Calculated properties

formula; symmetry; functional; remark; result
rosiaite (PbSb2O6); -; r2SCAN+rVV10; -; "density-of-states mass of the electrons 0.44 mₑ; electron mass in the lightest direction 0.39 mₑ; electron mass in the heaviest direction 0.60 mₑ; electrons' distance to the next band at their edge 3.13 eV; density-of-states mass of the holes 1.16 mₑ; hole mass in the lightest direction 0.52 mₑ"
VPS; Immm; PBE; -; formation energy -0.66 eV per atom
[Mg(2-aminopyrazine)(pyrazine)(SiF6)]; -; our DFT code (rVV10); -; "free diameter at the neck 3.10 Å; binding of CO2 50.6 kJ/mol; binding of C2H2 60.3 kJ/mol; binding of Xe 45.9 kJ/mol"
GaAs with 10^15.5 zinc dopant atoms per cubic centimetre, synthesized at 600 °C with the anion share set to 0.7; -; VASP (PBEsol with hybrid band edges); in holes, at the solubility limit; log10 of the doping limit per cm³ 19.71